interstitial H in amorphous InGaZnO4 of low density (4.75 g/cm³), 168-atom sample no. 3, Fermi level at the conduction band minimum, against ½H2 by HISS (remark: a learned potential made the glass; the activation energy is too high, to judge by measurements) -> E_f + Em (lowest formation energy, long-range migration barrier), q = +1 0.82 eV
interstitial hydrogen in amorphous indium aluminum zinc oxide (In:Al:Zn = 3:1:2), 154-atom sample no. 4, Fermi level at the conduction band minimum, against ½H2 by HSE06 (relaxed in HSE06) (remark: a learned potential made the glass; the activation energy is too high, to judge by measurements on In-Ga-Zn oxides) -> E_f + Em (lowest formation energy, long-range migration barrier), q = +1 0.25 eV
H interstitial defect in a-In-Ga-Sn-Zn-O (In:Ga:Sn:Zn = 2:1:1:2 at.), 145-atom sample no. 3, Fermi level at the conduction band minimum, against ½H2 by DD-PBE0 (remark: a learned potential made the glass; the activation energy is too high, to judge by measurements on In-Ga-Zn oxides) -> E_f + Em (lowest formation energy, long-range migration barrier), q = +1 0.45 eV
interstitial H in amorphous In2O3, 180-atom sample no. 1, Fermi level at the conduction band minimum, against ½H2 by HISS (remark: a learned potential made the glass; the activation energy is too high, to judge by measurements) -> E_f + Em (lowest formation energy, long-range migration barrier), q = +1 0.04 eV
interstitial hydrogen in amorphous indium gallium zinc oxide (In:Ga:Zn = 1:2:1), 171-atom sample no. 3, Fermi level at the conduction band minimum, against ½H2 by DFT-HSE06 (remark: a learned potential made the glass; the activation energy is too high, to judge by measurements) -> E_f + Em (lowest formation energy, long-range migration barrier), q = +1 0.48 eV
interstitial hydrogen in amorphous indium tin zinc oxide (In:Sn:Zn = 4:1:1), 150-atom sample no. 1, Fermi level at the conduction band minimum, against ½H2 by DFT-HSE06 (remark: a learned potential made the glass; the activation energy is too high, to judge by measurements on In-Ga-Zn oxides) -> E_f + Em (lowest formation energy, long-range migration barrier), q = +1 -0.15 eV
interstitial hydrogen in amorphous indium tin zinc oxide (In:Sn:Zn = 1:1:1), 150-atom sample no. 2, Fermi level at the conduction band minimum, against ½H2 by DD-PBE0 (remark: a learned potential made the glass; the activation energy is too high, to judge by measurements on In-Ga-Zn oxides) -> E_f + Em (lowest formation energy, long-range migration barrier), q = +1 0.20 eV
H_i in a-In-Ge-O (In:Ge = 5:1), mean over samples, Fermi level at the conduction band minimum, against ½H2 by DFT-r2SCAN (remark: a learned potential made the glass; the activation energy is too high, to judge by measurements on In-Ga-Zn oxides) -> E_f + Em (lowest formation energy, long-range migration barrier), q = +1 -0.38 eV
interstitial H in amorphous In-Ga-Zn oxide (In:Ga:Zn = 10:1:1), 177-atom sample no. 4, Fermi level at the conduction band minimum, against ½H2 by DD-PBE0 (remark: a learned potential made the glass; the activation energy is too high, to judge by measurements) -> E_f + Em (lowest formation energy, long-range migration barrier), q = +1 0.14 eV
H_i in a-Sn-Zn-O (Sn:Zn = 1:1), 155-atom sample no. 1, Fermi level at the conduction band minimum, against ½H2 by DFT-r2SCAN (remark: a learned potential made the glass; the activation energy is too high, to judge by measurements on In-Ga-Zn oxides) -> E_f + Em (lowest formation energy, long-range migration barrier), q = +1 -0.10 eV
interstitial hydrogen in amorphous indium hafnium zinc oxide (In:Hf:Zn = 3:1:2), mean over samples, Fermi level at the conduction band minimum, against ½H2 by HISS (remark: a learned potential made the glass; the activation energy is too high, to judge by measurements on In-Ga-Zn oxides) -> E_f + Em (lowest formation energy, long-range migration barrier), q = +1 0.77 eV